{"compound": "H-terminated Si(100)-(2×1) (one H per dimer atom) vs. a-SiO2 (4.1 OH/nm²)", "system": "initial uptake of bis(2,4-dimethylpentadienyl)ruthenium with no inhibitor, precursor partial pressure 10 Pa", "method": "transition-state theory on r2SCAN+rVV10 (no better than guessing on published processes)", "remark": "this method missed its lab check on sticking probabilities; first steps on ideal surfaces, not a film's selectivity; one patch of a glass that a learned potential made; the slab has a lower form; this approach missed its lab check on selectivity; uptake on H-terminated Si may be too low; uptake on SiO2 is rough", "log₁₀[r_uptake(H-terminated Si)/r_uptake(SiO2)] at 150 °C": -8.6, "log₁₀[r_uptake(H-terminated Si)/r_uptake(SiO2)] at 250 °C": -8.4, "log₁₀[r_uptake(H-terminated Si)/r_uptake(SiO2)] at 350 °C": -7.5}